Computed values

Crystal	Space group	Case	Functional	Remark	Energy of substitution [eV]
ordered PbSe0.375Te0.625	P2/m, no. 10	bismuth incorporated on the tellurium sublattice (site 1 of 3), 1 in 10	AM05	doubtful: it includes the strain energy of another functional's geometry	1.5
Ca5Ge3O	Fmmm, no. 69	silicon incorporated on the germanium sublattice (8-fold site), 1 in 12	PBEsol	-	0.5